Calculations on galena (PbS) (space group Fm-3m) (+3% (001) biaxial strain, out-of-plane dimension fixed) with PET-OMAD-S (machine-learned potential) yield an energy difference ΔE with respect to the unstrained lattice of 19.24 meV atom⁻¹ and an average in-plane normal stress (+ tensile, − compressive) of 3.662 GPa.